aminated (001) surface of monoclinic HfO₂ with 3.8 bridging NH₂ and 3.8 bridging OH groups per nm², O atom (in ClMoO2; bonded to Mo, and to Hf of the surface) of the adsorbed product of the step N-H* + MoO2Cl2 → N-MoO2Cl* + HCl, coverage 0.95 per nm² / r2SCAN+rVV10 (remark: the surface is metastable, as it has a lower form; the product may have lower forms) / r(O-Mo) 1.79 angstrom / adsorbate–substrate bond distance d(O–Hf) 2.21 angstrom / height z (z = 0 at the top heavy atom of the adsorbate-free surface) 0.7 angstrom
bare r-TiO₂(110) (rutile phase), O atom (in ClMoO2; bonded to Mo) of the adsorbed product of the step MoO2Cl2 → MoO2Cl* + Cl*, coverage 0.87 per nm² / r2SCAN+rVV10 (remark: the product may have lower forms) / r(O-Mo) 1.67 angstrom / height z (z = 0 at the top heavy atom of the adsorbate-free surface) 2.5 angstrom